| crystal | symmetry | system | functional | remark | result |
|---|---|---|---|---|---|
| monoclinic AlBrS | #12 | - | rev-vdW-DF2 | - | lowest q = 0 optical phonon frequency ν_opt (minus sign if imaginary) 41.95 cm⁻¹; isotropic average of the lattice thermal conductivity tensor at room temperature 3.192 W/(m·K); orientation-averaged phonon thermal conductivity at room temperature for isotopically pure material 3.219 W/(m·K) |
| dehydroxylated pyrophyllite (Al2O11Si4) | - | - | r2SCAN+D3(BJ) | - | lowest q = 0 optical phonon frequency ν_opt (minus sign if imaginary) 80.70 cm⁻¹ |
| KInCl4 | I-4 | - | HSE06 hybrid DFT | doubtful: it relaxed to a cell whose proportions differ from the given one's by over 8% | lowest q = 0 optical phonon frequency ν_opt (minus sign if imaginary) -32.27 cm⁻¹ |
| tetragonal Al4Cu2Fe | #139 | - | PET-OMat-S (machine-learned potential) | - | lowest q = 0 optical phonon frequency ν_opt (minus sign if imaginary) 111.2 cm⁻¹ |
| monoclinic Ca4CdSe6Sr | #12 | - | HSE06 hybrid DFT | - | lowest q = 0 optical phonon frequency ν_opt (minus sign if imaginary) 50.66 cm⁻¹ |
| tetragonal Ru2VZn | #123 | pressurized to 16 GPa | HSE06 hybrid DFT | - | lowest q = 0 optical phonon frequency ν_opt (minus sign if imaginary) 132.4 cm⁻¹ |
| MgHgS2 | Pmc21 | - | PET-OMAD-S (machine-learned potential) | - | lowest q = 0 optical phonon frequency ν_opt (minus sign if imaginary) 21.20 cm⁻¹; isotropic average of the lattice thermal conductivity tensor at room temperature 1.428 W/(m·K); orientation-averaged phonon thermal conductivity at room temperature for isotopically pure material 1.444 W/(m·K) |
| rhombohedral INaO6Sr2 | #148 | - | PBEsol+D3(BJ) | - | lowest q = 0 optical phonon frequency ν_opt (minus sign if imaginary) 41.83 cm⁻¹; mean clamped-ion dielectric constant 3.489; directionally averaged long-wavelength refractive index 1.868; extraordinary minus ordinary refractive index -0.003 |
| monoclinic Ag2GeHgS3Se | #8 | - | PET-OMat-S+D3(BJ) (machine-learned potential) | - | lowest q = 0 optical phonon frequency ν_opt (minus sign if imaginary) 14.38 cm⁻¹ |
| cubic AlCuNiTi | #216 | (001) biaxial strain, ε∥ = +1%, ε⊥ = 0 | MACE-MPA-0 (machine-learned potential) | - | lowest q = 0 optical phonon frequency ν_opt (minus sign if imaginary) 110.6 cm⁻¹ |
| orthorhombic K3LiO2 | #72 | - | DFT (PBEsol) | - | lowest q = 0 optical phonon frequency ν_opt (minus sign if imaginary) 35.10 cm⁻¹; mean clamped-ion dielectric constant 3.155; directionally averaged long-wavelength refractive index 1.776 |
| zinc-blende GeSi | #216 | ε_[110] = +2.25%, uniaxial | SevenNet-l3i5 (machine-learned potential) | - | lowest q = 0 optical phonon frequency ν_opt (minus sign if imaginary) 327.6 cm⁻¹ |
| trigonal AgAl3Ti | #156 | - | DFT (PBEsol) | - | lowest q = 0 optical phonon frequency ν_opt (minus sign if imaginary) 123.6 cm⁻¹ |
| tetragonal GaLiS4Zn2 | #121 | - | DFT (PBEsol) | - | lowest q = 0 optical phonon frequency ν_opt (minus sign if imaginary) 98.38 cm⁻¹; mean clamped-ion dielectric constant 5.572; directionally averaged long-wavelength refractive index 2.360; extraordinary minus ordinary refractive index 0.029 |
| tetragonal Pd8Zn | #139 | - | DFT (PBEsol) | - | lowest q = 0 optical phonon frequency ν_opt (minus sign if imaginary) 119.8 cm⁻¹ |
| TiSnSe4 | P2221 | - | r2SCAN meta-GGA | - | lowest q = 0 optical phonon frequency ν_opt (minus sign if imaginary) 34.24 cm⁻¹; isotropic average of the lattice thermal conductivity tensor at room temperature 0.950 W/(m·K); orientation-averaged phonon thermal conductivity at room temperature for isotopically pure material 0.963 W/(m·K) |